At the rev-vdW-DF2 level, GaB$_{2}$P$_{3}$ [P3m1] (remark: doubtful: the gap is so narrow that the bands may be crossed or inverted) shows a computed lowest direct band-gap energy E$_{dir}$ of 1.226 eV.